Calculated properties

| Formula | System | Method | Remark | Ir Bader charge (ground state) [e] | net Bader charge of the core-ionized iridium atom, core-hole charge included [e] | Range of initial-state Ir 4f7/2 core-level shifts among like atoms (max − min) [eV] |
|---|---|---|---|---|---|---|
| bare Ir(111) | surface Ir atom (bonded to 9 Ir, and to O of the adsorbate; 0.1 Å above the adsorbate-free surface's top heavy atom; one of 6 alike) beside reacted O3 (split into O2 (on Ir) and O (on Ir)), coverage 0.98 per nm² | r2SCAN on r2SCAN+rVV10 geometries | other products may be lower | 0.19 | 0.03 | 0.24 |